{"compound": "BaTiO3-based perovskite alloy with 1 Mg on the Ti sublattice and 2 La on the Ba sublattice per 8 formula units", "system": "lowest arrangement found, stress-free, space group Cm", "method": "r2SCAN+rVV10", "remark": "not checked against measurements", "mean bond length of Mg [Å]": 2.082, "shortest bond of Mg [Å]": 2.070, "effective coordination number of Mg": 6, "largest displacement of Mg from its ideal site [Å]": 0.06, "largest displacement of O from its ideal site [Å]": 0.15}